First-principles data

Task: estimate the scalar-relativistic r2SCAN result for a two-atom system of uncharged Cd and Xe in free space (lowest electronic state found, head-on collision, vs. center-of-mass energy) (remark: not checked against measurements).
Answer: internuclear separation at closest approach for E = 1000 eV 0.734 Å and internuclear separation at closest approach for E = 3000 eV 0.529 Å